First-principles data

Crystal, Symmetry, Case, Method, Result
YTl2BiS4, P2/m, -, SevenNet-0 (machine-learned potential), volume 27.3 Å³ per atom
Mo2SiGe, Cmmm, -, LDA (VWN), N(E) within ~0.2 eV of EF 0.861 states/eV per atom; average electron speed at the Fermi level 5.064 10⁵ m/s
Sc2TiN3, Immm, same cell size and shape as Sc2ZrN3, PBEsol, dimensionless electron–phonon coupling λel-ph 0.529; electron MFP at 300 K 4.986 nm
YPdAs, P63mc, -, RPA@r2SCAN, ΔEf -1.29 eV/atom
Zr3InB, Pm-3m, -, HSE06, ΔEf -0.53 eV/atom
Pt3Rh, P-6m2, -, WC, N(E) within ~0.2 eV of EF 1.880 states/eV per atom; average electron speed at the Fermi level 2.947 10⁵ m/s
ScSbSe3, P2_1/m, -2% [100] uniaxial strain, r2SCAN+D3(BJ), volume 26.0 Å³ per atom
SrPdPt2O6, Cmmm, -, PBEsol, N(E) within ~0.2 eV of EF 0.184 states/eV per atom